When an atomic C adlayer on the Sc/Si-terminated ScSi(010) surface (c < a < b) (1.16 nm² cell) is calculated with RPBE//rev-vdW-DF2 (remark: not checked against measurements; the surface itself rearranges), the E_f per adsorbate at 12.0 nm⁻² (average, referenced to CH₄(g) and H₂(g)) is 2.45 eV.

When an adlayer of Cp on Ni/Si-terminated NiSi(010) (axes b < a < c) (1.73 nm² cell) is calculated with rev-vdW-DF2 (remark: not checked against measurements; at best metastable in rev-vdW-DF2), the E_f per adsorbate at 4.6 nm⁻² (average, referenced to CH₄(g) and H₂(g)) is 5.43 eV.

We ran optB88-vdW//rev-vdW-DF2 on layer of Co adatoms on the (110) surface of CoAl with mixed Al-Co termination (0.91 nm² cell) (remark: not checked against measurements; lies above a mixture of thinner and denser layers in rev-vdW-DF2) and found that its ΔEf per adsorbate at 4.4 nm^-2 vs. Co(s), mean is 0.83 eV, its ΔEf per adsorbate at 8.8 nm^-2 vs. Co(s), mean is 0.60 eV, its ΔEf per adsorbate at 11.0 nm^-2 vs. Co(s), mean is 0.55 eV, its ΔEf per adsorbate at 13.2 nm^-2 vs. Co(s), mean is 0.46 eV and its ΔEf per adsorbate at 15.4 nm^-2 vs. Co(s), mean is 0.38 eV.

When a layer of adsorbed CHC on silicon-terminated TaSi₂ (10-12) (1.53 nm² cell) is calculated with r2SCAN+rVV10//rev-vdW-DF2 (remark: not checked against measurements), the E_f per adsorbate at 0.7 nm⁻² (average, referenced to CH₄(g) and H₂(g)) is 2.39 eV, the E_f per adsorbate at 2.6 nm⁻² (average, referenced to CH₄(g) and H₂(g)) is 2.55 eV, the E_f per adsorbate at 3.9 nm⁻² (average, referenced to CH₄(g) and H₂(g)) is 2.57 eV and the E_f per adsorbate at 4.6 nm⁻² (average, referenced to CH₄(g) and H₂(g)) is 2.74 eV.

When an adlayer of TaCp on Al-terminated Al3Ta(110) (1.86 nm² cell) is calculated with RPBE//rev-vdW-DF2 (remark: not checked against measurements; lies above a mixture of thinner and denser layers in rev-vdW-DF2), the E_f per adsorbate at 1.6 nm⁻² (average, referenced to Ta(s), CH₄(g) and H₂(g)) is 5.90 eV and the E_f per adsorbate at 2.2 nm⁻² (average, referenced to Ta(s), CH₄(g) and H₂(g)) is 6.03 eV.

When an adlayer of atomic H on Al/Cu-terminated θ-CuAl2(101) (1.41 nm² cell) is calculated with RPBE//rev-vdW-DF2 (remark: not checked against measurements; lies above a mixture of thinner and denser layers in rev-vdW-DF2), the integral formation energy per adsorbate at 8.5 nm⁻², referred to gaseous H₂ is -0.03 eV.

We ran r2SCAN+rVV10//rev-vdW-DF2 on an adlayer of Cp on Ni(111) (1.32 nm² cell) (remark: not checked against measurements) and found that its E_f per adsorbate at 0.8 nm⁻² (average, referenced to CH₄(g) and H₂(g)) is 4.71 eV, its E_f per adsorbate at 1.5 nm⁻² (average, referenced to CH₄(g) and H₂(g)) is 4.80 eV and its E_f per adsorbate at 3.0 nm⁻² (average, referenced to CH₄(g) and H₂(g)) is 4.98 eV.

When a layer of adsorbed N(CH₃)₂ on β-Mo₂N(001) with mixed Mo/N termination (1.08 nm² cell) is calculated with RPBE//rev-vdW-DF2 (remark: not checked against measurements), the coverage-dependent average formation energy per adsorbate, θ = 0.9 nm⁻², relative to CH₄, NH₃ and H₂ in the gas phase is 2.11 eV, the coverage-dependent average formation energy per adsorbate, θ = 1.9 nm⁻², relative to CH₄, NH₃ and H₂ in the gas phase is 2.17 eV, the coverage-dependent average formation energy per adsorbate, θ = 2.8 nm⁻², relative to CH₄, NH₃ and H₂ in the gas phase is 2.23 eV, the coverage-dependent average formation energy per adsorbate, θ = 3.7 nm⁻², relative to CH₄, NH₃ and H₂ in the gas phase is 2.27 eV, the coverage-dependent average formation energy per adsorbate, θ = 4.6 nm⁻², relative to CH₄, NH₃ and H₂ in the gas phase is 2.41 eV and the coverage-dependent average formation energy per adsorbate, θ = 5.6 nm⁻², relative to CH₄, NH₃ and H₂ in the gas phase is 2.75 eV.

We ran r2SCAN+rVV10//rev-vdW-DF2 on a layer of adsorbed CH₃O on silicon-terminated CoSi₂ (111) (1.12 nm² cell) (remark: not checked against measurements) and found that its coverage-dependent average formation energy per adsorbate, θ = 0.9 nm⁻², relative to CH₄, H₂O and H₂ in the gas phase is 0.31 eV.

When an adlayer of atomic N on Al-terminated RuAl(100) (1.07 nm² cell) is calculated with rev-vdW-DF2 (remark: not checked against measurements; lies above a mixture of thinner and denser layers in rev-vdW-DF2), the integral formation energy per adsorbate at 3.7 nm⁻², referred to gaseous N₂ is -0.62 eV, the integral formation energy per adsorbate at 5.6 nm⁻², referred to gaseous N₂ is -0.66 eV, the integral formation energy per adsorbate at 7.4 nm⁻², referred to gaseous N₂ is -0.69 eV and the integral formation energy per adsorbate at 9.3 nm⁻², referred to gaseous N₂ is -0.72 eV.

We ran rev-vdW-DF2 on NH/W(110) (1.14 nm² cell) and found that its E_f per adsorbate at 0.9 nm⁻² (average, referenced to NH₃(g) and H₂(g)) is -1.60 eV, its E_f per adsorbate at 3.5 nm⁻² (average, referenced to NH₃(g) and H₂(g)) is -1.62 eV, its E_f per adsorbate at 5.3 nm⁻² (average, referenced to NH₃(g) and H₂(g)) is -1.60 eV, its E_f per adsorbate at 7.0 nm⁻² (average, referenced to NH₃(g) and H₂(g)) is -1.54 eV, its E_f per adsorbate at 8.8 nm⁻² (average, referenced to NH₃(g) and H₂(g)) is -1.49 eV and its E_f per adsorbate at 10.5 nm⁻² (average, referenced to NH₃(g) and H₂(g)) is -1.44 eV.

We ran rev-vdW-DF2 on adsorbed (CH₃)₃CN on the Si-terminated (112) surface of tetragonal MoSi₂ (1.65 nm² cell) (remark: not checked against measurements; the surface itself rearranges) and found that its coverage-dependent average formation energy per adsorbate, θ = 4.2 nm⁻², relative to CH₄, NH₃ and H₂ in the gas phase is 2.69 eV.

When C₂H₅ overlayer on Al₃Sc(111) with both Al and Sc exposed (1.16 nm² cell) is calculated with RPBE//rev-vdW-DF2 (remark: not checked against measurements), the E_f per adsorbate at 7.7 nm⁻² (average, referenced to CH₄(g) and H₂(g)) is 2.39 eV, the E_f per adsorbate at 8.6 nm⁻² (average, referenced to CH₄(g) and H₂(g)) is 2.62 eV and the E_f per adsorbate at 10.3 nm⁻² (average, referenced to CH₄(g) and H₂(g)) is 3.02 eV.

We ran RPBE//rev-vdW-DF2 on a layer of adsorbed (CH₃)₃CN on silicon-terminated Mo₅Si₃ (110) (1.68 nm² cell) (remark: not checked against measurements) and found that its coverage-dependent average formation energy per adsorbate, θ = 4.2 nm⁻², relative to CH₄, NH₃ and H₂ in the gas phase is 4.41 eV.

When SiH₃/Pt(111) (1.29 nm² cell) is calculated with rev-vdW-DF2, the E_f per adsorbate at 0.8 nm⁻² (average, referenced to SiH₄(g) and H₂(g)) is -1.25 eV, the E_f per adsorbate at 1.6 nm⁻² (average, referenced to SiH₄(g) and H₂(g)) is -1.26 eV, the E_f per adsorbate at 2.3 nm⁻² (average, referenced to SiH₄(g) and H₂(g)) is -1.27 eV and the E_f per adsorbate at 3.1 nm⁻² (average, referenced to SiH₄(g) and H₂(g)) is -1.28 eV.

When CN/Ir(211) (1.09 nm² cell) is calculated with rev-vdW-DF2 (remark: the surface itself rearranges), the coverage-dependent average formation energy per adsorbate, θ = 14.6 nm⁻², relative to CH₄, NH₃ and H₂ in the gas phase is 3.04 eV.